First-principles data

With PBEsol, we obtain for a neutral Sb interstitial in GaAl3Sb4 (space group Amm2) (32-atom cell, from the pure elements) a formation enthalpy of 2.40 eV.

Calculations on a neutral Ar interstitial in ScSb (space group P63/mmc) (32-atom cell, Sb-rich) with PET-OMat-S (machine-learned potential) yield a formation enthalpy of 4.38 eV.